Simulation summary

compound; space group; case; theory; remark; γ_surf [J/m²]
(100) Ba1 Mg1 O2 surface; P4/nmm, #129; 11.8 Å film; MACE-MPA-0 (machine-learned potential); -; 0.8
Mn2B; Fddd; (010) surface, 7.1 Å film; HSE; doubtful: it includes the strain energy of another functional's geometry; 3.7
(100) Br3 K1 Sr1 surface; Cmcm, #63; 8.8 Å film; HSE; -; 0.3
(110) As1 La1 Pt1 surface; I4₁md, #109; 4.5 Å film; WC; doubtful: it includes the strain energy of another functional's geometry; 1.2
(100) Cu1 Pd4 Sn1 surface; C2/m, #12; 9.0 Å film; HSE; doubtful: it includes the strain energy of another functional's geometry; 1.2
Ta4W5Mo; P4/mmm; (110) surface, 9.0 Å film; GGA-PBEsol; -; 3.2
(010) As1 Ge1 Y2 surface; Cmcm, #63; 11.1 Å film; GGA-PBEsol; -; 0.9
(112̄0) Al3 As3 In1 P1 surface; R3m, #160; 8.1 Å film; r²SCAN; -; 0.8